Simulation summary

Ba4Zr3S10 (I4/mmm), -3% uniaxial strain along [110] by r2SCAN => strain energy 6.886 meV/atom, longitudinal stress in uniaxial tension (+) or compression (−) -2.796 GPa
GeSi5 (P3m1), -1.2% uniaxial strain along [11-20] by LDA (remark: doubtful: the gap is so narrow that the bands may be crossed or inverted) => calculated bandgap energy 0.1 eV
Mn3 Mo1 Pd12 (P4/mmm, tetragonal), at 3 GPa by PBEsol => V/N 14 Å^3/atom
ordered SrS0.8Se0.2 (C2/m, monoclinic) by r2SCAN => E_form -2.4 eV per atom
Si2 W3 (P4/mbm, tetragonal), biaxial ε∥ = +1%, (001) plane by r2SCAN => DOS near EF (about ±0.2 eV) 0.468 states/eV per atom, strain energy 3.265 meV/atom, mean in-plane stress σ∥ (positive = tensile) 3.410 GPa
Cd1 O3 Pb2 (I4/mmm, tetragonal) by LDA => calculated bandgap energy 1.1 eV
Ba1 Ca3 Sr2 (P4/mmm, tetragonal), biaxial ε∥ = -1%, (100) plane by r2SCAN => unit-cell parameter c 13.43 Å, theoretical density 2.344 g cm⁻³, average distance from each atom to its closest neighbor 4.032 Å, shortest Sr–neighbor distance in the first coordination shell 4.009 Å, longest Sr–neighbour distance in the first coordination sphere 4.850 Å, strain component in the direction normal to (100) 1.965 %
CoAu3Sn4 (P-3m1) by MACE-MPA-0 (machine-learned potential) (remark: without LO-TO splitting) => ω_max(Γ) 202 1/cm